Computed values

In-Ga-O in the amorphous phase (In:Ga at. ratio 3:1), O atom (neighbours In at 2.06 Å (which has 5 O), In at 2.14 Å (5 O), In at 2.36 Å (6 O), In at 2.42 Å (6 O); 3.62 Å from the defect) at an O vacancy (charge +2; the missing O was bonded to 4 In; nearest metals In at 2.1 Å, In at 2.2 Å, In at 2.4 Å, In at 2.6 Å and In at 3.5 Å), 1 eV broadening, energy scale calibrated to ZnO's measured peak by r2SCAN with half a core hole (remark: not checked against measurements; a learned potential made the glass; the structure isn't a minimum in HSE06) => peak cross-section of the O K-edge absorption (1st of 4 peaks) 1.38 Mb, peak cross-section of the O K-edge absorption (2nd of 4 peaks) 0.85 Mb, peak cross-section of the O K-edge absorption (3rd of 4 peaks) 0.78 Mb, peak cross-section of the O K-edge absorption (4th of 4 peaks) 0.44 Mb
amorphous InGaZnO$_{4}$ slab bearing 6.9 OH per square nanometer of surface, band of the O-H stretch of OH bonded to Ga (one mode per cell) at the reacting site before the step O-H* + O-ZnEt* → (O)2Zn* + C2H6 (earlier: ZnEt2 binds at O-H and loses Et as C2H6), 1.2 nm² cell by rev-vdW-DF2 (remark: one small patch, and a learned potential made the glass) => mean length of the stretching bonds 0.973 Å
hexagonal cadmium(II) selenide (CdSe) [P6$_{3}$mc], O_Se at the (0001) I2 stacking fault, charge 0 by r2SCAN (VASP) => Bader charge of O (on the site nearest the fault plane) -1.2 e, shortest O-Cd distance (on the site nearest the fault plane) 2.270 Å, displacement of O off its site (on the site nearest the fault plane) 0.00 Å, Bader charge of O (far from the fault) -1.2 e, shortest O-Cd distance (far from the fault) 2.272 Å, displacement of O off its site (far from the fault) 0.00 Å
germanium (Ge), substitutional S atom next to a substitutional In atom (SGe–InGe), at the measured lattice, charge 0, spin 1/2, about C3v symmetry, nucleus: Ge with 4 Ge at 2.45 to 2.46 Å, 2.45 Å from the atom with the most spin, mean of 6 alike by PBEsol on HSE06 geometries (remark: the cell is far too small for this state; sensitive to the k-mesh; the isotropic part lacks core polarization) => isotropic ⁷³Ge hyperfine coupling a -7.54 MHz, axial ⁷³Ge hyperfine coupling b (A∥ = a + 2b) -0.31 MHz
tetragonal Al$_{3}$Os$_{2}$ [I4/mmm], unsupported (001) film with a thickness of 0.71 nm, made, 5 atomic layers, both faces Al-terminated and cut 1.26 Å above the next Os layer, 300 K, current along [110] by RPBE on rescaled r2SCAN geometries (remark: not checked against measurements) => ballistic conductance per width 4.25 G₀/nm, ballistic conductance per cross-sectional area 0.459 ×10¹⁵ S/m², ratio to the bulk's ballistic conductance per area 0.824, ratio to the bulk's conductivity (at the same constant relaxation time) 0.997
Ga-Zn-O in the amorphous phase (Ga:Zn at. ratio 5:1), O atom (bonded to 3 Ga; 3.70 Å from the defect) at an O vacancy holding two H (charge 0; as two H on metals; the missing O was bonded to 2 Ga and 1 Zn; nearest metals Ga at 1.7 Å, Ga at 1.9 Å, Zn at 2.0 Å, Ga at 3.0 Å and Ga at 3.2 Å) by r²SCAN (remark: such values missed their lab check; a learned potential made the glass) => quadrupole coupling C_Q of ¹⁷O 5.73 MHz, field-gradient asymmetry η 0.49
Si(100)-(2×1), with one NH2 and one H on each dimer, and every NH2 on the same side of the row, reaction N-H* + Sn(NMe2)4 → N-Sn(NMe2)3* + HNMe2 (first ligand exchange), 1.18 nm² cell by r2SCAN+rVV10 => zero-point correction to the activation barrier (from the adsorbed state) -0.09 eV, zero-point correction to the transition-state energy (relative to the separated reactants) -0.08 eV, zero-point correction to the adsorption energy before reaction 0.01 eV, zero-point correction to the reaction energy (from the separated reactants to the separated products) 0.00 eV
amorphous TeO2, reaction Te-O + HF → Te-F + H-O of one molecule with one Te-O bond, at one 1.91 Å bond picked as typical, with the attacked Te bonded to 3 O, and the leaving O to 2 Te at an angle of 131° to the bond by r2SCAN+rVV10 (remark: a learned potential made the glass; the molecule splits at another bond first; the attacked bond doesn't fully break) => zero-point correction to the reaction energy (from the free gas and the empty glass) 0.09 eV
c-diindium trioxide, Rh atom occupying an In lattice site (RhIn), charge +2, spin 1, on the In site with 6 O at a mean 2.18 Å, about Ci symmetry, nucleus: O with 1 Rh at 2.02 Å and 3 In at 2.22 to 2.28 Å, 2.02 Å from the atom with the most spin, mean of 2 alike by r2SCAN on HSE06 geometries => quadrupole coupling eQVzz/h of ¹⁷O -5.09 MHz, net spin on the atom (in its Voronoi cell) 0.015 electrons
polar o-ZrO$_{2}$ with 6.25% of the cations replaced by Ga and 1.56% of the O sites left vacant as compensation, (001) film at -3% biaxial strain, one quasi-random Zr30Ga2O63 cell, uniform polarization reversal through the tetragonal structure by r²SCAN (remark: not checked against measurements) => switching barrier 55.3 meV per formula unit, energy of the reversed state relative to the start, with the dopants left in place 39.2 meV per formula unit, spontaneous polarization (half the charge switched along c) 53.2 μC/cm²
bare Pt(111), O atom (in Cl3MoO; bonded to Mo) of the adsorbed product of the step MoOCl4 → MoOCl3* + Cl*, coverage 0.94 per nm² by PBEsol ΔSCF on r2SCAN+rVV10 geometries (remark: its lab check passed, but had no case like this; the program warned about the relaxation's electronic state; the product may have lower forms) => core-level O 1s binding energy (from the Fermi level, calibrated to one measured line) 530.33 eV
alpha-aluminum(III) oxide [R-3c], native O interstitial next to a Ge atom occupying an Al lattice site (O$_{\mathrm{i}}$–Ge$_{\mathrm{Al}}$), charge 0, spin 1/2, about C1 symmetry, nucleus: O with 4 Al at 1.82 to 1.99 Å, 2.16 Å from the atom with the most spin by r2SCAN on HSE06 geometries (remark: this charge is never the stable one; in a test radical the isotropic part was over 25% off the all-electron value) => isotropic ¹⁷O hyperfine coupling a -33.0 MHz, axial ¹⁷O hyperfine coupling b (A∥ = a + 2b) -8.78 MHz